Computed values

Ge-H oxidation of Ge(GeH3)3-H (Ge cluster model) by H2SO5(aq) (one-step oxidation mechanism, with 3 additional explicit waters, etchant as a preformed complex at 1 M) was studied in ωB97M-V/SMD//B3LYP-D4 (remark: this method missed its lab check; probably too high, as this functional overestimates saddles with a long O-O bond), where its electronic energy of the transition state relative to the separated reactants (Ge-O forms, H-O forms, Ge-H breaks and O-O breaks) equals 70.2 kJ/mol.

Within ωB97M-V/SMD//B3LYP-D4, H2O2/HCl oxidation of the Si-H bond in the SiGe cluster model SiH2(GeH3)-H, in water (one-step oxidation mechanism, with 3 additional explicit waters, etchant as a preformed complex at 1 M) (remark: this method missed its lab check; probably too high, as this functional overestimates saddles with a long O-O bond) is found to have an electronic energy of the transition state relative to the separated reactants (Si-O forms, H-O forms, Si-H breaks, O-O breaks and H transfer) of 107.8 kJ/mol.